DFT results

formula, symmetry, case, theory, remark, result
gas-phase dissociative ionization e⁻ + AlMe(OiPr) → Al(OiPr)⁺ + CH3 + 2 e⁻, -, -, B2GP-PLYP-D3(BJ)//ωB97X-D3(BJ), not checked against measurements, thermodynamic threshold (T = 0 K) 9.79 eV
"Si(100)-(2×1), with one H on each dimer atom", -, "reaction MoO2Br2 → MoOBr2(H)* + O* (in which its Mo-O bond parts, with what it took from the surface in brackets), 1.18 nm² cell, gas at 10 Pa", transition-state theory on rev-vdW-DF2//r2SCAN+rVV10, this method missed its lab check on sticking probabilities, "Arrhenius activation energy for reaction from the adsorbed state (250 °C) 0.80 eV; log k (base 10, k in s⁻¹) for the surface reaction from the adsorbed state at 250 °C 4.1; lg(k_rev/s⁻¹), T = 250 °C -2.7; log10 γ (γ = reaction probability per collision) at 250 °C -10.0"
gaseous RhH(OAc)2, -, name: bis(acetato)hydridorhodium, ωB97X-D3(BJ), -, energy of zero-point vibrations 3.076 eV
H diffusion toward the bulk at the Pt(111) surface, -, "hydrogen coverage 2.1 nm⁻², from the most favorable site on the surface to the most favorable one at most 2.15 Å beneath it", r2SCAN+rVV10 on rescaled rev-vdW-DF2 geometries, -, overall activation energy (no ZPE) 1.00 eV
"interstitial H near the Si₀.₇₅Ge₀.₂₅/Si(001) heterointerface, Si₀.₇₅Ge₀.₂₅ coherent with the Si substrate", -, "6.8 Å on the Si side of interface 1, coordinated by 2 Si at charge +1 and by 1 Si at charge -1", TASK, one site in one model; the same calculation in HSE06 missed its lab check, effective correlation energy U for defect charge q = 0 -0.17 eV
[Cu(H₂O)₄]⁺ in aqueous solution, -, "tetrahedral configuration, multiplicity 1", ωB97M-V/SMD//B3LYP-D4 with no outer waters, -, IAO partial charge of Cu 0.76 e; IAO group charge averaged over the water ligands 0.06 e; q_IAO(most positive H) 0.430 e
quartz (silica), P3₂21, "Si-site Ge adjacent to O-site N (Ge_Si–N_O), charge 0, C1 symmetry, local vibrational mode: the only one, an asymmetric Si-N-Ge stretch, in a phonon gap", r²SCAN, -, fraction of the mode's kinetic energy localized on the defect's N atom 0.72; fractional contribution to the mode kinetic energy from a Si neighbour 1.72 Å away from the N of the defect 0.17; fractional contribution to the mode kinetic energy from a Ge neighbour 1.80 Å away from the N of the defect 0.03; inclination to the c axis of the motion of the nitrogen atom in the defect 58 degrees
reaction SiI* + H* → HI* + Si* on Si-terminated TiSi(210) (axes b < c < a), -, -, harmonic transition-state theory on rev-vdW-DF2, "this method missed its lab check on barriers; the saddle is only one stage's, and another may be higher; DFT didn't follow the whole path", "lg(kf/s⁻¹) at 200 °C, site-normalised, unit coverages -4.8; lg(kf/s⁻¹) at 300 °C, site-normalised, unit coverages -1.7; lg(kf/s⁻¹) at 400 °C, site-normalised, unit coverages 0.6; 300 °C reverse rate constant per site at unit coverages, log10(k/s⁻¹) 6.0"
gas-phase dissociation InH2(OSiMe3) → InH(OSiMe3) + H, -, -, PBE0-D3(BJ)//ωB97X-D3(BJ), not checked against measurements, dissociation energy at 0 K 2.79 eV
amorphous In-Zn-O with In:Zn = 5:1, -, "In atom (bonded to 6 O at 2.14 to 2.39 Å), defect-free quenched configuration #2", r2SCAN with semicore states, "such values missed their lab check, which had only other elements; a learned potential made the glass; the sign means little, as η is near 1", nuclear quadrupole interaction constant C_Q(¹¹⁵In) -136 MHz
the reaction AlH(Cp)* → AlH* + (Cp)* on Al-terminated θ-CuAl2(001), -, -, harmonic transition-state theory on r2SCAN+rVV10//rev-vdW-DF2, the same calculation in rev-vdW-DF2 missed its lab check on barriers, "log10 of the forward rate coefficient in s⁻¹ at 200 °C 8.6; log10 of the forward rate coefficient in s⁻¹ at 300 °C 9.2; log10 of the forward rate coefficient in s⁻¹ at 400 °C 9.7; 300 °C reverse rate constant per site at unit coverages, log10(k/s⁻¹) 8.7"
SrTiO₃ (perovskite), -, "(001) film clamped to the lattice of SrIrO3, space group Ima2, pseudocubic axes a ≤ b, single domain at 0 K and fixed strain", LDA, "the same calculation in r2SCAN+rVV10 missed its lab check; the cell is polar, so this may be a frozen ferroelectric's response; its symmetry isn't settled; omits the quantum motion that keeps real SrTiO3 non-polar", lower bound on the mean static permittivity 150; zero-frequency dielectric constant for E ⊥ film plane 166; lower bound on the static permittivity along a 150; lower bound on the static permittivity along b 150; static permittivity εc 166
Cu₂O(100) with 5.6 bridging OH/nm² (model of native copper oxide), -, "reaction OH* + EtOH → OEt* + H2O (EtOH = ethanol), surface cell area 1.43 nm², p = 10 Pa", transition-state theory on r2SCAN+rVV10, this method missed its lab check on sticking probabilities; a lower path may exist, "Arrhenius activation energy for reaction from the adsorbed state (250 °C) 0.70 eV; log10 of the prefactor of the reaction from the adsorbed state in s⁻¹ at 250 °C 12.1; log k (base 10, k in s⁻¹) for the surface reaction from the adsorbed state at 250 °C 5.4; lg(k_rev/s⁻¹), T = 250 °C 6.0; log10 γ (γ = reaction probability per collision) at 250 °C -4.7"
pre-reactive complex in the gas-phase reaction of MoCl₄ with CH₃CH(CH₃)OH forming Mo(CH₃CH(CH₃)O)Cl₃ and HCl, -, triplet spin state, ωB97X-D3(BJ), -, ΔS with respect to the free reactants at 298 K and 1 bar -159.5 J/(mol K); Hirshfeld group charge Q of the atoms originating from the first reactant -0.20 e; total spin population on the atoms of the first reactant 1.96
amorphous In-Ga-Zn-O (In:Ga:Zn = 2:2:1), -, "O atom (bonded to 3 In and 1 Zn; 3.46 Å from the defect) at interstitial H (charge -1; as H on metal; nearest metals In at 1.8 Å, Ga at 1.9 Å, Zn at 3.3 Å, In at 3.4 Å and In at 3.4 Å)", r²SCAN, "not checked against measurements; a learned potential made the glass; usually not the lowest form at this charge; includes a lasting rearrangement of the glass; without the cell's charged background, about 0.2 eV higher per unit of positive charge; with the core hole its sign may differ", O 1s XPS binding energy shift (initial-state approximation) referenced to the mean of all O sites in the defect-free film 0.22 eV; initial-state O 1s core-level binding energy shift relative to the same atom in the defect-free structure 0.16 eV
the gas-phase dissociation N2O⁺ → N2⁺ + O, -, parent molecule: nitrous oxide, ωB97M-V//ωB97X-D3(BJ), "not checked against measurements; unsure, as CCSD(T) disagrees", dissociation energy D_0 4.87 eV